Task: estimate the PBEsol result for monoclinic Ca₂PdNiAs₄ in #6.
Answer: density of states within about 0.4 eV of the Fermi energy 0.372 states/eV per atom

Task: estimate the r2SCAN+SOC result for tetragonal LaRuAsO in #129.
Answer: density of states within about 0.4 eV of the Fermi energy 0.289 states/eV per atom

Q: What does r2SCAN give for tin on the titanium site in tetragonal TiAu₂ in #139 (with 20% tin)?
A: The density of states within about 0.4 eV of the Fermi energy is 0.568 states/eV per atom, the degree of spin polarisation around E_F is 43.64 %, the total spin moment m_s of the cell is 2.301 Bohr magnetons and the maximum local spin moment is 0.518 Bohr magnetons.

Task: estimate the OFR2 result for antimony on the vanadium site in A15 V₃Ir (1/24 substitution).
Answer: density of states within about 0.4 eV of the Fermi energy 0.800 states/eV per atom

Q: What does HSE06 give for orthorhombic Cr₅B₆ in #65?
A: The density of states within about 0.4 eV of the Fermi energy is 0.394 states/eV per atom.

Q: What does PBEsol give for a neutral yttrium vacancy defect in tetragonal YPd₅Ga in #123 (28 atoms/cell)?
A: The density of states within about 0.4 eV of the Fermi energy is 0.678 states/eV per atom.

Task: estimate the r2SCAN result for tetragonal CoPt₉Sn₂ in #123 (remark: not the ground state).
Answer: density of states within about 0.4 eV of the Fermi energy 0.570 states/eV per atom, degree of spin polarisation around E_F -10.93 % and maximum local spin moment 2.465 Bohr magnetons

Task: estimate the PBEsol result for cubic Ni₂As in #225.
Answer: density of states within about 0.4 eV of the Fermi energy 0.804 states/eV per atom